aqueous reaction of HCl with SiF₃–N(SiH₃)₂ (a molecular model of silicon nitride) to cleave the Si–N linkage, associative mechanism, 3 additional explicit waters, preformed etchant complex at 1 mol/L by ωB97M-V/SMD//B3LYP-D4 (remark: this method missed its lab check; ωB97M-V's Si-N barriers are far below those from measured etch rates) → ΔG‡ at 25 °C (maximum rise in G from the reactants or any prior minimum) 53.8 kJ mol⁻¹, log10(k_Eyring/s⁻¹) per bond at 25 °C with 1 mol/L pre-associated etchant 3.4
B-doped Σ3 (111)[1-10] symmetric tilt grain boundary in bcc W, 1 solute atom per 0.70 nm² by DFT (PBEsol) (remark: the same calculation in r2SCAN missed its lab check) → E_seg at the most stable segregation site, relative to an interstitial site in bulk W (negative if bound) -3.51 eV
clean Ge(001)-(2×1) under −3.0% biaxial strain, reaction PH3(g) → PH2* + H* (dissociative adsorption) at the two atoms of one dimer (bare Ge and bare Ge), in-plane supercell area 2.41 nm² by transition-state theory on RPBE//r²SCAN+rVV10 (remark: r2SCAN+rVV10 missed its lab check on barriers) → log₁₀ of the rate of crossing the barrier from the gas, per free site, in s⁻¹, at p = 1 Torr and T = 300 °C -2.9, log₁₀ of the rate of crossing the barrier from the gas, per free site, in s⁻¹, at p = 1 Torr and T = 400 °C -2.1, log₁₀ of the rate of crossing the barrier from the gas, per free site, in s⁻¹, at p = 1 Torr and T = 500 °C -1.5, log₁₀ of the first-order rate constant for reaction from the adsorbed state, in s⁻¹, at 300 °C 4.9, log₁₀ of the first-order rate constant for reaction from the adsorbed state, in s⁻¹, at 400 °C 6.0, log₁₀ of the first-order rate constant for reaction from the adsorbed state, in s⁻¹, at 500 °C 6.8
isolated neutral Mo–Ru diatomic system, collision treated classically, repulsive wall only, lowest state found, as a function of relative translational energy by scalar-relativistic r²SCAN (remark: not checked against measurements) → momentum-transfer cross section at 100 eV 4.39 Å², momentum-transfer cross section at 300 eV 2.97 Å², momentum-transfer cross section at 1000 eV 1.76 Å², momentum-transfer cross section at 3000 eV 0.942 Å²
ferroelectric Pca2_1 ZrO₂(001) film sandwiched between W(110) electrodes under short-circuit conditions, abrupt single-domain model, 8 cation planes across the film, bcc W lattice-matched to the film by strain, cubic fluorite as the polarization reference by LDA on r²SCAN+rVV10 geometries (remark: the same calculation in r2SCAN+rVV10 missed its lab check; includes any change in the interface's bonding) → n-type Schottky barrier for P away from the electrode relative to P toward it -0.10 eV
α-cristobalite SiO2(101) with 4.9 Cl per nm², reaction aniline → NHPh* + H* (by N-H scission, opening one of the surface's Si-O bonds), 1.63 nm² cell by r²SCAN+rVV10 → H–O separation at the saddle point for the bond that forms 1.41 Å, N–Si separation at the saddle point for the bond that forms 1.83 Å, d_TS(N–H) of the bond cleaved in the reaction 1.11 Å, d_TS(O–Si) of the bond cleaved in the reaction 2.37 Å, lower bound on the imaginary frequency of the transition state 276 cm⁻¹
reaction cyclo[C(CHCH)CCCHCH]* → cyclo[C(CH)CCCHCH]* + CH* on Si-terminated NiSi2(111) by harmonic transition-state theory on RPBE//rev-vdW-DF2 (remark: the surface itself rearranges) → base-10 logarithm of the forward reaction rate constant in s⁻¹ at 200 °C -9.1, base-10 logarithm of the forward reaction rate constant in s⁻¹ at 300 °C -5.4, base-10 logarithm of the forward reaction rate constant in s⁻¹ at 400 °C -2.8, log10 of the reverse reaction rate per site in s⁻¹ at unit coverages and 300 °C 8.3
initially clean Ru(0001) surface with O at a coverage of 4.0 × 10¹⁴ cm⁻², recoil ejection of O from the surface, outermost surface O, 3-fold coordinated to Ru, one run after a 6.472 eV kick straight out along the normal, lateral cell area 0.76 nm², 0 K by r²SCAN molecular dynamics → sphere-integrated magnetic moment on the O after 6.33 fs 0.00 Bohr magnetons, sphere-integrated magnetic moment on the O after 14.24 fs 0.00 Bohr magnetons, sphere-integrated magnetic moment on the O after 25.95 fs 1.17 Bohr magnetons, sphere-integrated magnetic moment on the O after 40.03 fs 1.39 Bohr magnetons, sphere-integrated magnetic moment on the O after 64.03 fs 1.43 Bohr magnetons
a-HfO₂ with a surface OH coverage of 6.7 per nm², reaction [C2H3O2]* + HfCp(NMe2)3 → NMe2* + [C2H3O2]Hf(C5H5)(NMe2)2* (HfCp(NMe2)3 = (cyclopentadienyl)tris(dimethylamido)hafnium) at a full inhibitor layer of acetic acid (bound by AcOH + OH* → C2H3O2* + H2O; 6.7 per nm²), less one molecule per cell,, in-plane cell area 1.19 nm² by HSE06-D3(BJ)//r²SCAN+rVV10 (remark: not checked against measurements; one patch of a glass that a learned potential made) → transition-state energy relative to the separated reactants 1.84 eV, energy barrier with respect to the adsorbed state 2.66 eV, ΔE_r for forming the adsorbed products from the non-interacting reactants 1.19 eV
Si(OEt)4 adsorbed on Si(100)-(2×1), with one F on each dimer atom, associative (non-dissociative) adsorption at 0.85 nm⁻² by r²SCAN+rVV10 (remark: at best metastable, as a reacted form is lower in r2SCAN+rVV10) → closest-contact distance between adsorbate O and surface F atoms not bonded to each other 2.64 Å, largest change in C-O bond length on adsorption 0.016 Å, largest change in Si-O bond length on adsorption 0.015 Å
HF attack on Si(OH)₃-OB(OH)₃⁻, a cluster representing borosilicate glass, with Si–O bond breaking in aqueous medium, 3 extra explicit H2O, [etchant] = 1 M, associative alternative to the lowest pathway found by ωB97M-V/C-PCM//B3LYP-D4 (remark: this method missed its lab check) → ΔG‡ at 25 °C (maximum rise in G from the reactants or any prior minimum) 71.5 kJ mol⁻¹
aqueous-phase Hf–N bond scission by F⁻ in the model cluster Hf(OH)₃-NHHf(OH)₃ for the oxidised surface of hafnium nitride, explicit solvation by 3 further H2O, 1 mol dm⁻³ etchant, mechanism in which the metal first coordinates the new ligand by PBE0-D3(BJ)/SMD//B3LYP-D4 (remark: this method missed its lab check; includes the metal's uptake of water; the metal may hold too few waters; forms with a further bridge, which can be much lower, were left out) → ΔG_RC relative to isolated reactants (T = 25 °C) -111.3 kJ mol⁻¹, first transition-state free energy with respect to infinitely separated reactants (hafnium–fluorine bond formation and hydrogen transfer, 25 °C) -101.2 kJ mol⁻¹, relative free energy of the pre-cleavage intermediate carrying a new non-aqua ligand on the metal (25 °C, sum of isolated reactants set to zero) -164.1 kJ mol⁻¹, ΔG of TS2 vs. separated reactants (Hf–N cleavage, 25 °C) -89.4 kJ mol⁻¹, free energy of the product complex with respect to the isolated reactants at 25 °C -195.5 kJ mol⁻¹
additional aluminum atom in an amorphous SiOCN matrix containing 11% hydrogen, charge q = 0, average of all cells by DD-PBE0 on r²SCAN geometries (remark: not checked against measurements; the glass is a bond-switching model; a lower path may be missing) → E_m (10 Å, from lowest-energy site) 3.02 eV
a-InGaZnO (In:Ga:Zn = 3:2:1), In atom (bonded to 6 O at 2.10 to 2.45 Å), quenched structure 2, no defects by HSE06 on r²SCAN geometries (remark: such values missed their lab check, which had only other elements; a learned potential made the glass) → ¹¹⁵In quadrupolar coupling constant C_Q -257 MHz
zinc-blende gallium phosphide, Ti_Ga, minimum-energy configuration at every charge state by r2SCAN meta-GGA (remark: not checked against measurements) → acceptor ionization energy (0/−1) 1.27 eV, dε(0/-1)/dP, referenced to the VBM 2 meV/GPa, ∂(E_CBM − ε(0/-1))/∂P -21 meV/GPa [measured: GaP (F-43m): defect level below the conduction band 0.5 eV (for Ti, acceptor)]
H interstitial in a stack of monoclinic HfO₂(010) between two Pt(111) electrodes, located in the electrode at a distance of 3.8 Å from interface #1, areal concentration 9.4×10¹³ cm⁻² by LAK (remark: one site in one model; only metastable here; run without spin; not checked against measurements) → defect formation energy at the electrode Fermi level, referenced to H₂ molecules 0.51 eV